First-principles data

crystal, space group, system, method, remark, result
reaction Mo((CH3)3CN)2(N(CH3)2)2(g) + NH3(g) → Mo(s) + 5 CH3NCH2(g) + 2 CH4(g), -, -, rev-vdW-DF2, "this method missed its lab check, putting depositions too far uphill", ΔE_rxn (electronic) 5.01 eV; Gibbs free energy change at 200 °C for gaseous reactants and products each at 1 bar 0.74 eV; Gibbs free energy change at 300 °C for gaseous reactants and products each at 1 bar -0.04 eV; Gibbs free energy change at 400 °C for gaseous reactants and products each at 1 bar -0.82 eV
(111) face of bare platinum, -, "ordered monolayer of the thiol C11H24S (R-SH → RS* + ½ H2, R = undecyl), 4.28 molecules per square nanometre, with 2 in the computational cell", rev-vdW-DF2, not checked against measurements, "average reaction energy per adsorbate (uncoated surface and gas as reference, negative = favourable) -2.41 eV; energy change per unit area on reaction of the gas with the uncoated surface (negative if energy is released) -10.3 eV/nm²; substrate work function before coating 5.99 eV"
2H-molybdenum disulfide, -, "substitutional phosphorus impurity at the sulfur site, at the chemical-potential limit giving the lowest formation energy, Δμ(P) = -0.28 eV, Δμ(S) = -0.91 eV (elemental references)", r²SCAN+rVV10 with HSE06 band edges + a hydrogenic model with r²SCAN's band mass, not checked against measurements, formation energy in the 0 charge state with the Fermi level at the valence band maximum 1.31 eV
"Pca2_1 HfO₂:W with 6.25% W and 3.12% charge-compensating vacancies, both on the cation sublattice", -, "cell relaxed to zero stress, single Hf₂₉W₂O₆₄ SQS, all units switched together via the tetragonal structure", PBEsol, not checked against measurements; the tetragonal structure is distorted, "switching barrier E_b 61.6 meV per formula unit; end-point energy difference of the switching path (final minus initial) at fixed dopant arrangement 2.4 meV per formula unit; c-axis spontaneous polarization, half the polarization change on switching 54.5 μC/cm²"
one Mo atom adsorbed on 4% biaxially tensile-strained free-standing pristine monolayer 1H-MoS₂, -, -, rev-vdW-DF2 on r²SCAN+rVV10 geometries, not checked against measurements; may not be converged; a trap on the path costs more to leave; assumes that the spin changes freely; this method shows no barrier at that structure, cross-layer diffusion barrier starting at the landing site -0.30 eV
single Cu adatom on Ta(110) with 0.25 ML Ir substituted into the top layer, -, -, RPBE, not checked against measurements; the added element's arrangement is assumed, "E_d (hopping, easiest direction) 0.397 eV"
Pt2Mo-type VNi₂, "Immm, #71", -, LAK, not checked against measurements, "a-axis ρ₀λ figure of merit in the constant-mean-free-path approximation 4.18 ×10⁻¹⁶ Ω m²; ρ₀λ product along b (constant mean free path approximation) 6.96 ×10⁻¹⁶ Ω m²; (ρ₀λ)_c, constant mean free path 20.8 ×10⁻¹⁶ Ω m²; product of bulk resistivity and electron mean free path, averaged over current directions, with constant mean free path 6.96 ×10⁻¹⁶ Ω m²"
CH₃NH₂* → CH₃* + NH₂* on the Si-terminated ZrSi₂(021) surface (c < a < b), -, -, harmonic transition-state theory on RPBE//rev-vdW-DF2, -, "log10 of the forward rate constant in s⁻¹ at 200 °C 0.6; log10 of the forward rate constant in s⁻¹ at 300 °C 3.0; log10 of the forward rate constant in s⁻¹ at 400 °C 4.8; lg(k_rev/s⁻¹) at 300 °C, site-normalised, unit coverages -11.8; log10 γ at 300 °C, γ = reaction probability per gas-surface collision -10.5"
an O vacancy near the interface of orthorhombic Hf0.5Zr0.5O2(100) on amorphous SiO2, -, "5.7 Å into the orthorhombic Hf0.5Zr0.5O2 from interface 2, at a site bonded to 2 Hf + 1 Zr", HSE06, one site in one model; the defect moves or rebonds away from this site, "net spin moment, q = +2 0.00 μ_B; shortest Hf-Zr distance across the vacancy in charge state +2 3.43 Å"
wurtzite Al₀.₇₅Sc₀.₂₅N with 8.33% Ga on the cation sublattice, -, "(0001) film, +1% biaxial strain, one Al₃₂Sc₁₂Ga₄N₄₈ SQS", r²SCAN+rVV10, -, crystal density 3.567 g/cc; effective polar phonon frequency perpendicular to the c axis 605 1/cm; effective frequency of polar phonons polarised along c 496 1/cm
α-cristobalite SiO2(101) with 4.9 Cl per nm², -, "reaction Cl* + SiMe3(NMe2) → NMe2* + SiMe3Cl (SiMe3(NMe2) = (dimethylamino)trimethylsilane), 1.63 nm² cell, gas at 10 Pa", transition-state theory on HSE06-D3(BJ)//r²SCAN+rVV10, r2SCAN+rVV10 missed its lab check on sticking probabilities, "log10 of the net rate per site in s⁻¹ at 150 °C, for this reaction in the absence of competing ones -19.5; log10 of the net rate per site in s⁻¹ at 250 °C, for this reaction in the absence of competing ones -16.4; log10 of the net rate per site in s⁻¹ at 350 °C, for this reaction in the absence of competing ones -14.3; log10 of the net rate per site in s⁻¹ at 450 °C, for this reaction in the absence of competing ones -12.7"
gas-phase ion-pair formation e⁻ + SnHEt2 → SnEt2⁺ + H⁻ + e⁻, -, -, ωB97M-V//ωB97X-D3(BJ), not checked against measurements, thermodynamic energy threshold E_thr at 0 K 8.60 eV
polar o-phase (Pca21) ZrO₂ (100) film with 6 layers of metal ions and vacuum on both sides, -, "polar along c, peroxide formed by adding 2 O to each face of the 26 Å² cell", r²SCAN+rVV10, the same calculation in HSE06 missed its lab check; the k-mesh can miss a band edge, ionisation potential from the bulk valence band maximum averaged over the two faces 9.00 eV
the gas-phase reaction SnH3(CF3) → SnH3 + CF3, -, -, PBE0-D3(BJ), -, BDE_298 261.6 kJ/mol; entropy of reaction at 298 K and 1 bar 164 J/(mol K)
tetragonal zirconium silicate, "I4₁/amd, #141", substitutional arsenic impurity at the oxygen site, HSE06, not checked against measurements, emission FWHM at 300 K for hole capture in charge state -1 0.64 eV
"fluorinated α-Al2O3(0001), with 10.2 F per nm²", -, "ligand transfer F* + Hacac → acac* + HF, which hands acac to a top Al atom (originally bonded to 2 O and 2 F), 1.37 nm² cell", r²SCAN+rVV10, the starting site has a lower form, "zero-point energy correction to the activation barrier, relative to the adsorbed state -0.13 eV; zero-point energy correction to the transition-state energy, relative to the separated reactants -0.04 eV; zero-point vibrational energy correction to the adsorption energy before reaction 0.09 eV; ΔE_ZPE for the reaction, from isolated reactants to isolated products -0.03 eV"